Simulation summary

| compound | space group | system | method | remark | result |
|---|---|---|---|---|---|
| magnesium aluminum bismuth oxide Mg₂AlBiO₆ | R3, #146 | - | DFT-PBEsol | - | CBM effective mass 0.39 m₀ |
| MgHfIrGa intermetallic | F4̄3m, #216 | - | TM | - | mean atomic volume 15.9 Å³/atom |
| Pd₅Sn intermetallic | C2/m, #12 | under biaxial strain of -3% in the (010) plane | r2SCAN+SOC | - | DOS within ~0.2 eV of EF 0.531 states/eV per atom |
| Cu₂AuSbS₄ | I4̄2m, #121 | uniaxial strain ∥ [001]: -2% | DFT (r2SCAN) | without LO-TO splitting | highest-frequency Γ mode without LO–TO splitting 323 cm⁻¹ |
| As₂O₃ (arsenic trioxide) | Pnma, #62 | - | PET-OMat-S+D3(BJ) (machine-learned potential) | - | lowest optical phonon frequency at Γ (imaginary shown as negative) -122.3 cm⁻¹ |
| ZrSSe | P3m1 | at 3 GPa | DFT (LDA) | - | mean atomic volume 20.8 Å³/atom |
| InBSb₂ | P4̄m2, #115 | uniaxial strain ∥ [100]: -2% | DFT-PBEsol | - | computed bandgap energy 0.00 eV |
| cesium gold iodide Cs₃AuI₂ | I4/mmm, #139 | - | PET-MAD-S 1.6+D3(BJ) (machine-learned potential) | - | enthalpy of formation -1.38 eV per atom |
| TiIr₂Ga intermetallic | Fm3̄m, #225 | - | DFT (r2SCAN) | - | DOS within ~0.2 eV of EF 1.231 states/eV per atom; mean magnitude of the group velocity on the Fermi surface 1.872 10⁵ m/s |
| Hg₅SSeTe₃ | R3m, #160 | - | Stillinger-Weber (force field) | - | lowest optical phonon frequency at Γ (imaginary shown as negative) 22.75 cm⁻¹ |
| MgHfPtZn intermetallic | F4̄3m, #216 | at p = 15 GPa | SevenNet-l3i5 (machine-learned potential) | - | mean atomic volume 15.6 Å³/atom |
| NiCuAl₂ intermetallic | P4/mmm, #123 | - | hybrid DFT (HSE06) | - | DOS within ~0.2 eV of EF 0.169 states/eV per atom; mean magnitude of the group velocity on the Fermi surface 11.74 10⁵ m/s; G_Hill 70.27 GPa; Young's modulus (Voigt–Reuss–Hill average) 182.0 GPa; elastic stiffness coefficient c11 274.3 GPa; elastic stiffness coefficient c12 44.89 GPa |